{"compound": "rhombohedral In₄ScY₂La", "space_group": "R-3m, rhombohedral", "system": "(11-20) face, 13.1 Å film", "method": "r2SCAN+SOC", "work function [eV]": 3.49}
{"compound": "In2Al3GaP6", "space_group": "Cm", "method": "DFT-HSE06", "calculated band gap [eV]": 1.18}
{"compound": "Co2Ge", "space_group": "Pnma", "method": "DFT-HSE06", "calculated band gap [eV]": 0.00, "lab value": "Co2Ge (hexagonal, P63/mmc): band gap 0 eV (metallic, no gap)"}
{"compound": "monoclinic CaGeO₃", "space_group": "C2/c, monoclinic", "method": "DFT-HSE06", "calculated smallest direct gap [eV]": 5.066}